Calculated properties

We ran r2SCAN meta-GGA on an extra O atom in amorphous Ti60Ni40 (in one cell, at the most stable site, with nearby atoms Ti 1.99, Ti 2.07, Ti 2.07, Ti 2.11, Ti 2.14, Ti 2.19 Å away) (remark: a learned potential made the glass) and found that its partial charge on oxygen from Bader analysis is -1.48 e, its approximate V̄_O per atom is 2.7 Å^3, its cell magnetic moment with O minus without O is 1.15 μB and its largest displacement magnitude among host atoms (on Ti) is 0.38 angstrom.

When a surface O atom (bonded to H and Zn, and to Ga of the adsorbate; donating an H bond to O; 0.6 Å above the adsorbate-free surface's top heavy atom; one of 2 alike) beside reacted GaEt3 (split into C4H10Ga (on O) and C2H5 (on Zn)) on hydroxylated wurtzite ZnO(0001) with a bridging OH density of 5.6 × 10¹⁴ cm⁻² (coverage 0.92 per nm²) is calculated with r²SCAN on r²SCAN+rVV10 geometries (remark: the slab has an unscreened polarization field; other products may be lower), the ground-state Bader charge of O is -1.31 e, the O Bader charge (core-hole state, incl. hole charge) is -0.82 e and the spread of the O 1s initial-state shifts across like atoms (highest minus lowest) is 0.07 eV.

We ran r²SCAN on r²SCAN+rVV10 geometries on a surface O atom (bonded to 3 Al; 1.3 Å below the adsorbate-free surface's top heavy atom) beside intact adsorbed PH3 on bare amorphous Al2O3 substrate (coverage 0.90 per nm²) (remark: one small patch, and a learned potential made the glass) and found that its ground-state Bader charge of O is -1.65 e and its O Bader charge (core-hole state, incl. hole charge) is -0.93 e.

We ran r2SCAN meta-GGA on a Sr_{Zr}-Cl_{O} pair in m-zirconia (charge -1, on the O site with 3 Zr at 2.05 to 2.16 Å) and found that its ⟨q_Bader⟩ over 4 O atoms at 3.5 Å from the defect centre is -1.35 e, its net Bader charge of one oxygen atom located 3.9 Å from the center of the defect, for the lower-valued of 2 kinds of site there is -1.36 e, its partial charge q from Bader analysis of one O atom 3.9 Å away from the defect center, the higher in signed value of 2 types there is -1.30 e, its net Bader charge of one zirconium atom located 4.1 Å from the centre of the defect is 2.63 e, its net Bader charge of one zirconium atom located 4.2 Å from the centre of the defect is 2.65 e and its net Bader charge of one oxygen atom located 5.3 Å from the centre of the defect is -1.30 e.